DFT results

Within DFT (PBEsol), Zr4Se7S in #160 is found to have a volume of 24.6 Å³ per atom.
The (100) surface of UAsS in I4/mmm (5.7 Å film) was studied in DFT-LDA, where its surface energy equals 1.40 J/m².
The (001) surface of TiMoSi4 in C2/m (14.1 Å film) was studied in r2SCAN+SOC (remark: doubtful: it includes the strain energy of another functional's geometry), where its surface energy equals 1.33 J/m².
Within GAM, Heusler MnCo2Si in #225 is found to have a density of states within about 0.4 eV of the Fermi level of 0.419 states/eV per atom, a spin polarisation near the Fermi level of 42.35 % and a largest spin moment on one atom of 3.182 μB. In experiments on MnCo2Si (Fm-3m), the ordered moment is 3.57 μB (Heusler, for Mn).
A neutral Zr-site vacancy (VZr) (14-fold site) in Zr3InC in #12 (relative to the pure elements, supercell of 30 atoms) was studied in WC (remark: doubtful: it includes the strain energy of another functional's geometry), where its defect formation energy equals 2.82 eV.
Ba2Ag3In6 in #189 was studied in DFT (PBEsol), where its volume equals 26.9 Å³ per atom.
Within DFT (PBEsol), IrPtGe2(001) surface in #11 (12.4 Å thin film) is found to have a surface energy of 1.68 J/m².
V2WCr3 in #65 was studied in r2SCAN meta-GGA, where its energy of formation equals 0.06 eV per atom.
GaAl2As3(010) surface in #31 (12.1 Å thin film) was studied in HSE06 hybrid DFT, where its mean distance to the nearest neighbour equals 2.438 Å, its distance between the film's outermost nuclei equals 10.48 Å and its shortest distance between two atoms equals 2.421 Å.
Within HISS, a nanosheet of YInSe3 in #160 (1L) (remark: doubtful) is found to have an ionization potential of 5.61 eV.
Within DFT (PBEsol), Nb on the W site (NbW) in ZnWF6 in #148 (1 in every 4 substituted) is found to have a substitution energy of -3.70 eV.
Within r2SCAN meta-GGA, Be2Ge2P3Sb in #5 is found to have a mean distance from Be to its 4 nearest neighbours of 2.247 Å.